DFT results

1. amorphous InGaZnO4, O atom (bonded to 1 In, 2 Ga and 1 Zn; 2.98 Å from the defect) at interstitial H (charge -1; as H on metal; nearest metals Ga at 1.8 Å, In at 2.0 Å, Ga at 2.9 Å, In at 2.9 Å and In at 3.0 Å): DFT (r2SCAN) (remark: such values missed their lab check; a learned potential made the glass; usually not the lowest form at this charge) ¹⁷O NMR quadrupolar coupling parameter C_Q 3.39 MHz, η_Q 0.66